Q: What does rev-vdW-DF2 give for gaseous Zr(C9H18NO)3(NMe2) (C9H18NO has SMILES CC(C)(C)N=C([O-])C(C)(C)C) (from the crystal with space group P21/c, 4 formula units per primitive cell, an ordered model of a disordered crystal)?
A: The permanent dipole moment is 5.86 D, the mean Zr-O bond length is 2.107 Å and the mean Zr-N bond length is 2.249 Å.

Task: estimate the ωB97M-V without VV10//ωB97X-D3(BJ) result for gaseous InH3(OH2) (name: aquatrihydridoindium).
Answer: permanent dipole moment 3.46 D

Task: estimate the ωB97M-V without VV10//ωB97X-D3(BJ) result for gaseous Al(vinyl)2 (name: divinylaluminium).
Answer: permanent dipole moment 0.20 D

Task: estimate the ωB97M-V without VV10//ωB97X-D3(BJ) result for gaseous AlMe3 (name: trimethylaluminium (TMA)).
Answer: permanent dipole moment 0.03 D

Q: What does PBE0-D3(BJ) give for gaseous SnH2Br2?
A: The dipole moment μ is 2.19 D, the HOMO energy level is -8.44 eV, the theoretical HOMO–LUMO gap is 6.66 eV, the E_ZPVE is 40.3 kJ/mol, the standard molar entropy S°_m(298 K) is 335 J/(mol K) and the harmonic frequency of the strongest IR band is 620 cm-1.

Q: What does ωB97M-V without VV10//ωB97X-D3(BJ) give for gaseous Ti(OH)3 (name: trihydroxotitanium)?
A: The permanent dipole moment is 0.01 D.

Q: What does ωB97M-V without VV10//ωB97X-D3(BJ) give for gaseous Ti(SH) (name: (sulfanyl)titanium)?
A: The permanent dipole moment is 3.96 D.

Q: What does scalar-relativistic r²SCAN give for the Li + Al system (two neutral atoms in free space) (lowest state found, positive when the dipole vector (− to +) points toward Al)?
A: The permanent dipole moment (PDM) at R = 1.2 Å is -1.62 D, the permanent dipole moment (PDM) at R = 1.3 Å is -1.68 D, the permanent dipole moment (PDM) at R = 1.4 Å is -1.74 D, the permanent dipole moment (PDM) at R = 1.5 Å is -1.82 D, the permanent dipole moment (PDM) at R = 1.6 Å is -1.94 D and the permanent dipole moment (PDM) at R = 1.8 Å is -2.32 D.

Q: What does rev-vdW-DF2 give for gaseous Cu2(iPr-guan)2 (from the crystal with space group C2221, 2 formula units per primitive cell)?
A: The permanent dipole moment is 0.00 D, the lowest harmonic vibrational wavenumber is 20 cm-1, the mean Cu-N bond length is 1.871 Å and the mean bridged Cu-Cu distance is 2.421 Å.

Q: What does ωB97X-D3(BJ) give for gaseous SiH2BrI?
A: The total dipole moment is 1.02 D.

Q: What does ωB97X-D3(BJ) give for gaseous Ir(cyclo[C(CH2)CHCHCHCH])(cod) (cod: 1,5-cyclooctadiene)?
A: The total dipole moment is 0.55 D.

Q: What does ωB97M-V without VV10//ωB97X-D3(BJ) give for gaseous Al(OEt)2 (name: diethoxoaluminium)?
A: The permanent dipole moment is 1.22 D.

Task: estimate the scalar-relativistic r²SCAN result for an isolated pair of neutral Cu and Sn atoms (lowest electronic state found, positive if the Sn end is positive).
Answer: permanent dipole moment (PDM) at R = 0.3 Å -1.35 D, permanent dipole moment (PDM) at R = 0.35 Å 0.85 D, permanent dipole moment (PDM) at R = 0.4 Å -0.06 D, permanent dipole moment (PDM) at R = 0.45 Å -0.14 D, permanent dipole moment (PDM) at R = 0.5 Å -1.07 D and permanent dipole moment (PDM) at R = 0.6 Å -1.64 D

Q: What does PBE0-D3(BJ) give for gaseous Co(MeCp)(C2H4)2?
A: The dipole moment μ is 1.04 D, the HOMO energy level is -5.72 eV, the theoretical HOMO–LUMO gap is 5.27 eV, the E_ZPVE is 583.9 kJ/mol, the standard molar entropy S°_m(298 K) is 434 J/(mol K) and the harmonic frequency of the strongest IR band is 3141 cm-1.

Task: estimate the ωB97M-V without VV10//ωB97X-D3(BJ) result for gaseous WCp(CO) (name: carbonyl(cyclopentadienyl)tungsten) (remark: a ground state's spin is unsure).
Answer: permanent dipole moment 3.70 D

Task: estimate the scalar-relativistic r²SCAN result for the Ne + Sc system (two neutral atoms in free space) (lowest state found, positive when the dipole vector (− to +) points toward Sc).
Answer: permanent dipole moment (PDM) at R = 2.6 Å -1.26 D, permanent dipole moment (PDM) at R = 2.8 Å -1.00 D, permanent dipole moment (PDM) at R = 3 Å -0.76 D and permanent dipole moment (PDM) at R = 3.25 Å -0.52 D

Q: What does PBE0-D3(BJ) give for gaseous SnCl3(OSiMe3)?
A: The dipole moment μ is 1.95 D, the HOMO energy level is -8.40 eV, the theoretical HOMO–LUMO gap is 5.73 eV, the E_ZPVE is 312.1 kJ/mol, the standard molar entropy S°_m(298 K) is 532 J/(mol K) and the harmonic frequency of the strongest IR band is 934 cm-1.

Q: What does scalar-relativistic r²SCAN give for an isolated pair of neutral Al and Cd atoms (lowest electronic state found, positive if the Cd end is positive)?
A: The permanent dipole moment (PDM) at R = 0.2 Å is -0.63 D, the permanent dipole moment (PDM) at R = 0.25 Å is -1.60 D, the permanent dipole moment (PDM) at R = 0.3 Å is -0.26 D, the permanent dipole moment (PDM) at R = 0.35 Å is -0.16 D, the permanent dipole moment (PDM) at R = 0.4 Å is 0.09 D and the permanent dipole moment (PDM) at R = 0.45 Å is 0.42 D.

Q: What does scalar-relativistic r²SCAN give for the Sc + Re system (two neutral atoms in free space) (lowest state found, positive when the dipole vector (− to +) points toward Re)?
A: The permanent dipole moment (PDM) at R = 0.3 Å is 0.22 D, the permanent dipole moment (PDM) at R = 0.35 Å is 3.45 D, the permanent dipole moment (PDM) at R = 0.4 Å is 2.27 D, the permanent dipole moment (PDM) at R = 0.45 Å is 0.29 D, the permanent dipole moment (PDM) at R = 0.5 Å is -1.57 D and the permanent dipole moment (PDM) at R = 0.6 Å is -2.18 D.

Task: estimate the ωB97M-V without VV10//ωB97X-D3(BJ) result for gaseous InMe2(dmae) (name: (2-dimethylaminoethoxo)dimethylindium).
Answer: permanent dipole moment 4.53 D

Q: What does ωB97M-V without VV10//ωB97X-D3(BJ) give for gaseous ZnCl2(thf) (name: dichloro(tetrahydrofuran)zinc)?
A: The permanent dipole moment is 6.13 D.

Q: What does scalar-relativistic r²SCAN give for the Mg + Sc system (two neutral atoms in free space) (lowest state found, positive when the dipole vector (− to +) points toward Sc)?
A: The permanent dipole moment (PDM) at R = 0.45 Å is -0.47 D, the permanent dipole moment (PDM) at R = 0.5 Å is 2.62 D, the permanent dipole moment (PDM) at R = 0.6 Å is 3.15 D, the permanent dipole moment (PDM) at R = 0.7 Å is 3.27 D, the permanent dipole moment (PDM) at R = 0.8 Å is 2.95 D and the permanent dipole moment (PDM) at R = 0.9 Å is 2.10 D.

Task: estimate the ωB97X-D3(BJ) result for gaseous WH(O)(OH)Cl2.
Answer: total dipole moment 3.17 D

Task: estimate the scalar-relativistic r²SCAN result for the B + K system (two neutral atoms in free space) (lowest state found, positive when the dipole vector (− to +) points toward K).
Answer: permanent dipole moment (PDM) at R = 0.3 Å -4.88 D, permanent dipole moment (PDM) at R = 0.35 Å -4.70 D, permanent dipole moment (PDM) at R = 0.4 Å -4.54 D, permanent dipole moment (PDM) at R = 0.45 Å -4.39 D, permanent dipole moment (PDM) at R = 0.5 Å -4.26 D and permanent dipole moment (PDM) at R = 0.6 Å 2.49 D

Q: What does PBE0-D3(BJ) give for gaseous GaBr3(SMe2)?
A: The dipole moment μ is 6.15 D, the HOMO energy level is -7.93 eV, the theoretical HOMO–LUMO gap is 6.56 eV, the E_ZPVE is 211.4 kJ/mol, the standard molar entropy S°_m(298 K) is 480 J/(mol K) and the harmonic frequency of the strongest IR band is 321 cm-1.

Q: What does scalar-relativistic r²SCAN give for an isolated pair of neutral Li and Sr atoms (lowest electronic state found, positive if the Sr end is positive)?
A: The permanent dipole moment (PDM) at R = 0.8 Å is 1.92 D, the permanent dipole moment (PDM) at R = 0.9 Å is 2.73 D, the permanent dipole moment (PDM) at R = 1 Å is 3.43 D, the permanent dipole moment (PDM) at R = 1.1 Å is 3.94 D, the permanent dipole moment (PDM) at R = 1.2 Å is 4.24 D and the permanent dipole moment (PDM) at R = 1.3 Å is 4.35 D.

Task: estimate the PBE0-D3(BJ) result for gaseous [In(OiPr)3]2.
Answer: dipole moment μ 0.34 D, HOMO energy level -7.19 eV, theoretical HOMO–LUMO gap 6.14 eV, E_ZPVE 1544.3 kJ/mol, standard molar entropy S°_m(298 K) 945 J/(mol K) and harmonic frequency of the strongest IR band 1003 cm-1

Task: estimate the scalar-relativistic r²SCAN result for the Kr + In system (two neutral atoms in free space) (lowest state found, positive when the dipole vector (− to +) points toward In).
Answer: permanent dipole moment (PDM) at R = 3.5 Å -0.59 D

Task: estimate the ωB97X-D3(BJ) result for gaseous TiI3.
Answer: total dipole moment 0.00 D

Task: estimate the scalar-relativistic r²SCAN result for an isolated pair of neutral Ne and Ga atoms (lowest electronic state found, positive if the Ga end is positive).
Answer: permanent dipole moment (PDM) at R = 1.6 Å -2.74 D, permanent dipole moment (PDM) at R = 1.8 Å -2.13 D, permanent dipole moment (PDM) at R = 2 Å -1.56 D, permanent dipole moment (PDM) at R = 2.2 Å -1.09 D, permanent dipole moment (PDM) at R = 2.4 Å -0.73 D and permanent dipole moment (PDM) at R = 2.6 Å -0.48 D

Task: estimate the ωB97M-V without VV10//ωB97X-D3(BJ) result for gaseous AsH2(NHtBu) (name: (tert-butylamino)arsine).
Answer: permanent dipole moment 1.04 D

Q: What does ωB97M-V without VV10//ωB97X-D3(BJ) give for gaseous TaMe (name: methyltantalum)?
A: The permanent dipole moment is 0.37 D.